Calculated properties

Compound & Space group & Case & Theory & Remark & Result \\
\hline
ordered Sn$_{0.25}$Si$_{0.25}$Ge$_{0.5}$ & Pmc2$_{1}$, no. 26 & neutral Ge vacancy defect (site 1 of 2), cell size N$_{atoms}$ = 32 & r2SCAN & doubtful: the moment doesn't fit the electron count, so bands are partly filled on this k-mesh & net spin moment of the cell 0.751 μB; largest spin moment on one atom 0.237 μB \\
Tl$_{2}$MnSnCl$_{6}$ & R$\bar{3}$, no. 148 & Ga on the Mn site, substitution level 1/4 & HSE06 & not the ground state & net spin moment of the cell 16 μB; largest spin moment on one atom 4.552 μB \\
SrTiP2O8 & C2/c, monoclinic & oxygen-site chlorine (Cl_O) (site 4 of 4), doped with 3.12% chlorine & r2SCAN+rVV10 & - & net spin moment of the cell 1 μB; largest spin moment on one atom 0.400 μB \\
Te$_{2}$O$_{3}$F$_{2}$ & P$\bar{1}$, no. 2 & P on the O site (site 3 of 3), substitution level 1/12 & rVV10 & - & net spin moment of the cell 1 μB; largest spin moment on one atom 0.496 μB \\
Bi$_{4}$Si$_{3}$O$_{12}$ & I$\bar{4}$3d, no. 220 & Ni on the Bi site, substitution level 1/8 & PBEsol+U & doubtful: the moment doesn't fit the electron count, so bands are partly filled on this k-mesh & net spin moment of the cell 1.142 μB; largest spin moment on one atom 1.799 μB \\
wolframite-type ScNbO$_{4}$ & P2/c, no. 13 & Cd on the Nb site, substitution level 1/4 & PBEsol & - & net spin moment of the cell 3 μB; largest spin moment on one atom 0.473 μB \\
geikielite (MgTiO$_{3}$) & R$\bar{3}$, no. 148 & Er on the Ti site, substitution level 1/8 & r2SCAN & - & net spin moment of the cell 4 μB; largest spin moment on one atom 3.294 μB \\
K$_{2}$FeO$_{6}$I & Fm$\bar{3}$m, no. 225 & neutral O vacancy defect, cell size N$_{atoms}$ = 40 & r2SCAN-L & not the ground state; doubtful: the moment doesn't fit the electron count, so bands are partly filled on this k-mesh & net spin moment of the cell 19.85 μB; largest spin moment on one atom 3.930 μB \\
K3ScCl6 & R-3 & Pb substituting for Sc, 1 in 4 & LDA & - & net spin moment of the cell 0.996 μB; largest spin moment on one atom 0.204 μB \\
ScSH & P-6m2 & Cd substituting for Sc, 1 in 8 & r2SCAN-L & doubtful: the moment doesn't fit the electron count, so bands are partly filled on this k-mesh & net spin moment of the cell 0.630 μB; largest spin moment on one atom 0.052 μB \\
scheelite-type SrCrO$_{4}$ & - & vanadium on the Cr site, 12.5% V doping & r2SCAN & - & net spin moment of the cell 1 μB; largest spin moment on one atom 0.209 μB \\
HfSnS$_{4}$ & - & P on the S site (next to 1 Hf and 2 Sn) in a sheet, 12.5% P doping & LDA & - & net spin moment of the cell 1 μB; largest spin moment on one atom 0.255 μB \\
MgMnAu$_{14}$ & P4/mmm, no. 123 & neutral O at an interstitial site, cell size N$_{atoms}$ = 32 & HSEsol & doubtful & net spin moment of the cell 9.629 μB \\
HgZn$_{6}$S$_{5}$Se$_{2}$ & Cm, no. 8 & As on the S site (site 1 of 5), substitution level 1/15 & LDA & doubtful & net spin moment of the cell 0.000 μB; largest spin moment on one atom 0.000 μB \\
GeBrAt & P3m1, no. 156 & neutral At vacancy defect, cell size N$_{atoms}$ = 27 & rVV10 & doubtful & net spin moment of the cell 0.496 μB; largest spin moment on one atom 0.059 μB \\
Co$_{2}$FeSi & Fm$\bar{3}$m, no. 225 & Rh on the Fe site, substitution level 1/8 & HSE06 & doubtful & net spin moment of the cell 45 μB \\
wolframite-type ScTaO4 & P2/c & Ga substituting for Ta, 1 in 4 & r2SCAN & - & net spin moment of the cell 2 μB; largest spin moment on one atom 0.751 μB \\
YCu$_{2}$BiO$_{2}$Se$_{2}$ & P4mm, no. 99 & Zr on the Y site, substitution level 1/4 & DD-PBE0 & doubtful & net spin moment of the cell 0.250 μB; largest spin moment on one atom 0.126 μB \\
tetragonal scheelite BiVO4 & I41/a & Nb substituting for Bi, 1 in 4 & AM05 & - & net spin moment of the cell 2 μB; largest spin moment on one atom 0.766 μB \\
ZnO & F$\bar{4}$3m, no. 216 & Ni on the Zn site, substitution level 1/27 & PBEsol & - & net spin moment of the cell 2.074 μB; largest spin moment on one atom 1.528 μB \\
MnHfF6 & Fm-3m & neutral F vacancy, 32-atom cell & r2SCAN & - & net spin moment of the cell 19 μB; largest spin moment on one atom 4.449 μB \\
Gd$_{3}$SbO$_{7}$ & Cmcm, no. 63 & H on the O site (site 1 of 4), substitution level 1/28 & r2SCAN & doubtful & net spin moment of the cell 83.99 μB; largest spin moment on one atom 6.926 μB \\
Bi$_{2}$Ge$_{3}$O$_{9}$ & P6$_{3}$/m, no. 176 & Br on the O site (next to 1 Ge), substitution level 1/18 & PBEsol & - & net spin moment of the cell 1 μB; largest spin moment on one atom 0.143 μB \\
Ta$_{2}$O$_{5}$ & Pmmn, no. 59 & Ge on the O site (site 1 of 3), 10% Ge doping & PBEsol & doubtful & net spin moment of the cell 0.000 μB \\